First-principles data

With HSE06@PBE, we obtain for PbGeS2 (Pmc2_1, No. 26) a calculated bandgap of 1.58 eV.

With HSE06@PBE, we obtain for a freestanding sheet of Al4TeSe2S a calculated bandgap of 2.35 eV.

With PBE+D3(BJ), we obtain for VPtSSe3 (P3m1, No. 156) ((0001) plane strained biaxially by -4.5%) a calculated bandgap of 0.00 eV.

With PBEsol, we obtain for tetragonal PbTiO3 (P4mm, No. 99) (+0.75% [110] uniaxial strain) a calculated bandgap of 1.81 eV.

Calculations on AsPS3 (C2/m, No. 12) (same cell size and shape as AsPSe3) with HSE06@PBE yield a calculated bandgap of 0.81 eV.

Calculations on GeSiO4 (P321) (+2% uniaxial strain along [0001]) with HSE06@PBE yield a calculated bandgap of 5.45 eV.

Calculations on TiPBr (P3m1, No. 156) ((0001) plane strained biaxially by -1%) with GW (G0W0@PBE) yield a calculated bandgap of 1.46 eV.

Calculations on SrZnSbF (P4/nmm, No. 129) with PBE+D4 yield a calculated bandgap of 0.00 eV.

Calculations on Cd2ZnS2Se (P3m1, No. 156) (+2.25% equibiaxial strain in (0001), other strain components zero) with GLLB-SC yield a calculated bandgap of 1.65 eV.

Calculations on TaNbO5 (Pmc21) with r2SCAN yield a calculated bandgap of 3.19 eV.

With HSE06@PBE, we obtain for Al2B2N3As (P-6m2, No. 187) a calculated bandgap of 0.93 eV.

With PBE0, we obtain for Cd2ZnSSe2 (I-4m2, No. 119) a calculated bandgap of 2.43 eV.

Calculations on MoSeTe (P-6m2) (+1% biaxial strain in the (0001) plane) with HSE06 yield a calculated bandgap of 0.88 eV.

Calculations on TlAg3Se2 (C2/m, No. 12) (-2.4% equibiaxial strain in (001), other strain components zero) with HSE06@PBE yield a calculated bandgap of 0.99 eV.

With PBEsol, we obtain for Mg2PbSe2S (Cmc2_1, No. 36) a calculated bandgap of 2.05 eV.

With r2SCAN+rVV10, we obtain for AlTa2C3 (Cmcm, No. 63) a calculated bandgap of 0.00 eV.

With PBE, we obtain for BaSrHf2O6 (R3m) (on the lattice of BaSrTi2O6) a calculated bandgap of 3.83 eV.

With PBEsol, we obtain for FeCo3Ni (Cm) (-2.25% biaxial strain in the (001) plane, other dimensions held) a calculated bandgap of 0.00 eV.

With HSE06@PBE, we obtain for CdSeO3 (Pnma, No. 62) ([010], [100] shear strain component = +3.38%) a calculated bandgap of 4.59 eV.

With HSE06@PBE, we obtain for WMoTe4 (P3m1) a calculated bandgap of 1.14 eV.

With PBE0, we obtain for Mo4SSe7 (Pm, No. 6) ((001) plane strained biaxially by +3%) a calculated bandgap of 1.50 eV.

With RPBE, we obtain for a freestanding sheet of Cd3ZnBr8 a calculated bandgap of 3.67 eV.

Calculations on Ba2F2ClI (P4mm) (-1% uniaxial strain along [110]) with HSE06@PBE yield a calculated bandgap of 5.44 eV.

With PBE0@PBE, we obtain for Li6MgCl8 (Fm-3m, No. 225) a calculated bandgap of 8.56 eV.